2H-MoS₂ (space group P63/mmc) with V replacing 3.12% of the Mo atoms (5.8×10²⁰ cm⁻³), non-SOC calculation, bulk layered phase, ordered array of charge-neutral dopants, undoped lattice constants from r2SCAN+rVV10
functional: LAK on r²SCAN+rVV10 geometries
remark: not checked against measurements
E_F depth below E_V (undoped host in the RBA, same hole density p): 0.324 eV
DOS(E_F) of the pristine host under equivalent rigid-band hole doping: 2.9e+21 per eV per cm³

HfS₂ in space group P-3m1 doped to 6.2×10²⁰ cm⁻³ with N on the S sublattice (2.08% of sites), non-SOC calculation, bulk layered phase, ordered array of charge-neutral dopants, undoped lattice constants from r2SCAN+rVV10
functional: LAK on r²SCAN+rVV10 geometries
remark: not checked against measurements
VBM position above E_F: 0.118 eV
E_C − E_F: 1.825 eV

InAs (F-43m) with Ca on 6.25% of the In sites (1.1×10²¹ cm⁻³), periodic array of neutral dopants, at the undoped r2SCAN+rVV10 lattice, no spin-orbit coupling
functional: LAK on r²SCAN geometries
remark: not checked against measurements
VBM position above E_F: 0.215 eV
E_C − E_F: 1.018 eV

InAs:Ca (F-43m, N_Ca = 2.8×10²⁰ cm⁻³, 1.56% of In sites), ordered doping with neutral centers, lattice parameters constrained to undoped r2SCAN+rVV10 values, excluding spin-orbit coupling
functional: r²SCAN
remark: not checked against measurements
VBM position above E_F: 0.104 eV
E_C − E_F: 0.282 eV

InAlP₂ (P-4m2) containing 1.4×10²¹ Mg atoms/cm³ in place of 12.5% of the Al atoms, ordered alloy phase, periodic dopants in the neutral charge state, undoped r2SCAN lattice vectors, spin-orbit effects omitted
functional: TASK on r²SCAN geometries
remark: not checked against measurements
distance of E_F below the VB edge (undoped host, equal number of holes, jellium countercharge): 0.303 eV

BAs:Mg (F-43m, N_Mg = 5.7×10²⁰ cm⁻³, 1.56% of B sites), non-SOC calculation, ordered array of neutral impurities, host at its undoped r2SCAN lattice constants
functional: HSE06 on r²SCAN geometries
remark: not checked against measurements
VBM position above E_F: 0.200 eV
E_C − E_F: 1.838 eV

Ge (Fd-3m) with Zn on 3.12% of the Ge sites (1.4×10²¹ cm⁻³), periodic array of neutral dopants, at the undoped r2SCAN lattice, no spin-orbit coupling, conduction band edge taken at L
functional: HSE06 on r²SCAN geometries
remark: not checked against measurements
E_F depth below E_V (undoped host in the RBA, same hole density p): 0.726 eV
DOS(E_F) of the pristine host under equivalent rigid-band hole doping: 6.8e+21 per eV per cm³

AlAs:Be (F-43m, N_Be = 6.8×10²⁰ cm⁻³, 3.12% of Al sites), non-SOC calculation, ordered array of neutral impurities, host at its undoped r2SCAN lattice constants
functional: TASK on r²SCAN geometries
remark: not checked against measurements
distance of E_F below the VB edge (undoped host, equal number of holes, jellium countercharge): 0.145 eV

BP:C (F-43m, N_C = 6.7×10²⁰ cm⁻³, 1.56% of P sites), non-SOC calculation, ordered array of neutral impurities, host at its undoped r2SCAN lattice constants
functional: LAK on r²SCAN geometries
remark: not checked against measurements
E_F depth below E_V (undoped host in the RBA, same hole density p): 0.231 eV
DOS(E_F) of the pristine host under equivalent rigid-band hole doping: 4.5e+21 per eV per cm³

2H-MoSe₂ (space group P63/mmc) with P replacing 1% of the Se atoms (3.2×10²⁰ cm⁻³), non-SOC calculation, bulk layered phase, ordered array of charge-neutral dopants, undoped lattice constants from r2SCAN+rVV10
functional: r²SCAN on r²SCAN+rVV10 geometries
remark: not checked against measurements
distance of E_F below the VB edge (undoped host, equal number of holes, jellium countercharge): 0.179 eV

AlP:Be (F-43m, N_Be = 3.8×10²⁰ cm⁻³, 1.56% of Al sites), non-SOC calculation, ordered array of neutral impurities, host at its undoped r2SCAN lattice constants
functional: TASK on r²SCAN geometries
remark: not checked against measurements
E_F depth below E_V (undoped host in the RBA, same hole density p): 0.082 eV
DOS(E_F) of the pristine host under equivalent rigid-band hole doping: 6.8e+21 per eV per cm³

C-doped BAs (F-43m, 3.12% of As sites substituted, 1.1×10²¹ cm⁻³), non-SOC calculation, ordered array of neutral impurities, host at its undoped r2SCAN lattice constants
functional: r²SCAN
remark: not checked against measurements
distance of E_F below the VB edge (undoped host, equal number of holes, jellium countercharge): 0.390 eV

InAlP2 (P-4m2) with Be on 12.5% of the In sites (1.4×10²¹ cm⁻³), ordered alloy, periodic array of neutral dopants, at the undoped r2SCAN lattice, no spin-orbit coupling
functional: HSE06 on r²SCAN geometries
remark: not checked against measurements
distance of E_F below the VB edge (undoped host, equal number of holes, jellium countercharge): 0.317 eV

InAs:Mn (F-43m, N_Mn = 5.6×10²⁰ cm⁻³, 3.12% of In sites), ordered doping with neutral centers, lattice parameters constrained to undoped r2SCAN+rVV10 values, excluding spin-orbit coupling
functional: TASK on r²SCAN geometries
remark: not checked against measurements
distance of E_F below the VB edge (undoped host, equal number of holes, jellium countercharge): 0.187 eV

GaP:Cd (F-43m, N_Cd = 3.9×10²⁰ cm⁻³, 1.56% of Ga sites), non-SOC calculation, ordered array of neutral impurities, host at its undoped r2SCAN lattice constants
functional: TASK on r²SCAN geometries
remark: not checked against measurements
VBM position above E_F: 0.135 eV
E_C − E_F: 2.436 eV

P-doped ZnSe (F-43m, 6.25% of Se sites substituted, 1.4×10²¹ cm⁻³), non-SOC calculation, ordered array of neutral impurities, host at its undoped r2SCAN lattice constants
functional: LAK on r²SCAN geometries
remark: not checked against measurements
distance of E_F below the VB edge (undoped host, equal number of holes, jellium countercharge): 0.219 eV

AlAs (F-43m) with Be on 6.25% of the Al sites (1.4×10²¹ cm⁻³), periodic array of neutral dopants, at the undoped r2SCAN lattice, no spin-orbit coupling
functional: TASK on r²SCAN geometries
remark: not checked against measurements
E_F depth below E_V (undoped host in the RBA, same hole density p): 0.232 eV
DOS(E_F) of the pristine host under equivalent rigid-band hole doping: 8.8e+21 per eV per cm³

AlSb:C (F-43m, N_C = 5.4×10²⁰ cm⁻³, 3.12% of Sb sites), ordered doping with neutral centers, lattice parameters constrained to undoped r2SCAN+rVV10 values, excluding spin-orbit coupling
functional: LAK on r²SCAN geometries
remark: not checked against measurements
VBM position above E_F: 0.149 eV

Cu-doped ZnTe (F-43m, 6.25% of Zn sites substituted, 1.1×10²¹ cm⁻³), ordered doping with neutral centers, lattice parameters constrained to undoped r2SCAN+rVV10 values, excluding spin-orbit coupling
functional: r²SCAN
remark: not checked against measurements
VBM position above E_F: 0.200 eV
E_C − E_F: 1.929 eV

InSb:Be (F-43m, N_Be = 9.0×10²⁰ cm⁻³, 6.25% of In sites), ordered doping with neutral centers, lattice parameters constrained to undoped r2SCAN+rVV10 values, excluding spin-orbit coupling
functional: HSE06 on r²SCAN geometries
remark: not checked against measurements
VBM position above E_F: 0.307 eV
E_C − E_F: 0.648 eV